Simulation summary

Within rev-vdW-DF2, Au_6 cluster on the clean α-Al₂O₃(0001) surface (minimum-energy configuration found, non-reacted with the surface) (remark: the same calculation in r2SCAN+rVV10 missed its lab check; the flat form isn't level) is found to have an E_b = [n E_adatom/slab − E_cluster/slab − (n − 1) E_slab]/n of 1.43 eV, a dissociation energy for loss of one atom as an isolated adatom of 2.24 eV, an energy per metal atom referenced to the bulk phase of the metal of 0.92 eV, a binding energy per atom relative to free atoms (positive = bound) of 2.45 eV, a reaction energy for dissociation into adsorbed fragments of 4 and 2 atoms of 1.40 eV and a reaction energy for dissociation into adsorbed fragments of 3 and 3 atoms of 1.97 eV.
Within rev-vdW-DF2, a 6-atom Al cluster on graphene (lowest form found, unreacted with the surface) (remark: the same calculation in r2SCAN+rVV10 missed its lab check; the program warned about an electronic state) is found to have an E_b = [n E_adatom/slab − E_cluster/slab − (n − 1) E_slab]/n of 0.88 eV, an energy per metal atom referenced to the bulk phase of the metal of 1.37 eV, a binding energy per atom relative to free atoms (positive = bound) of 1.98 eV, a reaction energy for dissociation into adsorbed fragments of 4 and 2 atoms of 3.12 eV and a reaction energy for dissociation into adsorbed fragments of 3 and 3 atoms of 3.45 eV.
Within rev-vdW-DF2, In ad-cluster of 3 atoms on Si(111) with full H termination, one H to each top Si atom (minimum-energy configuration found, non-reacted with the surface) (remark: the same calculation in r2SCAN+rVV10 missed its lab check; rests on an intact structure that is metastable against reacting with the surface) is found to have an E_b = [n E_adatom/slab − E_cluster/slab − (n − 1) E_slab]/n of 0.41 eV, a dissociation energy for loss of one atom as an isolated adatom of 0.82 eV and a binding energy per atom relative to free atoms (positive = bound) of 1.20 eV.
copper cluster (n = 5) on a bare theta-phase TaN(0001) substrate with an tantalum-terminated surface (minimum-energy configuration found, non-reacted with the surface) was studied in RPBE (remark: the same calculation in r2SCAN+rVV10 missed its lab check; a larger cell may hold a lower, longer shape), where its E_b = [n E_adatom/slab − E_cluster/slab − (n − 1) E_slab]/n equals 0.11 eV, its dissociation energy for loss of one atom as an isolated adatom equals 0.18 eV, its energy per metal atom referenced to the bulk phase of the metal equals -0.37 eV, its binding energy per atom relative to free atoms (positive = bound) equals 3.41 eV and its reaction energy for dissociation into adsorbed fragments of 3 and 2 atoms equals 0.29 eV.
Within PBEsol, W3 adsorbed on single-layer 1T-SnS₂ (lowest-energy configuration found, surface reaction allowed) (remark: the same calculation in r2SCAN+rVV10 missed its lab check; it reacts with the surface, and a lower structure may well be missing) is found to have an E_b = [n E_adatom/slab − E_cluster/slab − (n − 1) E_slab]/n of 0.73 eV, an energy per metal atom referenced to the bulk phase of the metal of 0.83 eV and a binding energy per atom relative to free atoms (positive = bound) of 8.31 eV.
a cluster of 6 Ta atoms on the bare TiC(100) surface (minimum-energy configuration found, non-reacted with the surface) was studied in RPBE (remark: the same calculation in r2SCAN+rVV10 missed its lab check; a larger cell may hold a lower, longer shape), where its E_b = [n E_adatom/slab − E_cluster/slab − (n − 1) E_slab]/n equals 1.08 eV, its energy per metal atom referenced to the bulk phase of the metal equals 1.37 eV, its binding energy per atom relative to free atoms (positive = bound) equals 6.10 eV and its reaction energy for dissociation into adsorbed fragments of 4 and 2 atoms equals 2.04 eV.
cluster of 2 In atoms on Mo(110) (minimum-energy configuration found, non-reacted with the surface) was studied in PBEsol (remark: the same calculation in r2SCAN+rVV10 missed its lab check), where its E_b = [n E_adatom/slab − E_cluster/slab − (n − 1) E_slab]/n equals 0.12 eV, its dissociation energy for loss of one atom as an isolated adatom equals 0.25 eV and its binding energy per atom relative to free atoms (positive = bound) equals 3.47 eV.
Within PBEsol, Ir_2 cluster on monolayer MoTe₂ (minimum-energy configuration found, non-reacted with the surface) (remark: the same calculation in r2SCAN+rVV10 missed its lab check; rests on an intact structure that is metastable against reacting with the surface) is found to have an E_b = [n E_adatom/slab − E_cluster/slab − (n − 1) E_slab]/n of 0.25 eV, a dissociation energy for loss of one atom as an isolated adatom of 0.50 eV, an energy per metal atom referenced to the bulk phase of the metal of 3.87 eV and a binding energy per atom relative to free atoms (positive = bound) of 4.51 eV.